Calculated properties

crystal	symmetry	case	method	result	observed
orthorhombic Ni4GeSi	Pmn2_1	silicon-site aluminum, sublattice concentration 1/4	DFT (PBEsol)	lattice constant a 3.750 Å; lattice constant b 4.977 Å; lattice constant c 7.134 Å; mean distance from the doped site to its 10 nearest neighbours 2.473 Å; change in volume per atom 0.491 %	-
NaCl-type CdTe	-	-	DFT (PBE)	lattice constant a 6.127 Å; density 6.931 g/cm³; mean distance to the nearest neighbour 3.063 Å; shortest distance between two atoms 3.063 Å	CdTe (F-43m): density = 6 g/cm³ (300 K)
hexagonal TiSiC2	P6_3mc	titanium-site scandium, sublattice concentration 1/8	DFT (PBEsol)	lattice constant a 3.179 Å; lattice constant c 10.72 Å; mean distance from the doped site to its 4 nearest neighbours 2.137 Å; change in volume per atom 1.287 %	-
orthorhombic SiGe	Pmma	silicon-site aluminum, sublattice concentration 1/16	DFT (PBEsol)	lattice constant a 3.936 Å; lattice constant b 3.943 Å; lattice constant c 5.569 Å; mean distance from the doped site to its 4 nearest neighbours 2.444 Å; change in volume per atom 0.769 %	-